Simulation summary

We ran r2SCAN+rVV10 on Hf2N2Po (space group P21/m) and found that its volumetric mass density is 10.67 g cm⁻³ and its atomization energy per atom is 6.65 eV per atom.